r²SCAN ΔSCF on r²SCAN+rVV10 geometries predicts that a C atom (in C3H6O; bonded to O and 2 C, and to O of the surface) of reacted acetone (inserted into a surface Si-O bond) on dehydrated a-SiO₂ surface carrying free OH groups (1.4 per nm²) alongside strained, exposed Si atoms (adsorbate coverage of 0.69 per nm²) (remark: its lab check passed, but had no case like this; one small patch, and a learned potential made the glass; the surface is metastable, as it has a lower form; other products may be lower) has a C 1s BE (vs. E_vac of the adsorbate-free surface, one-point calibration to experiment) of 294.10 eV.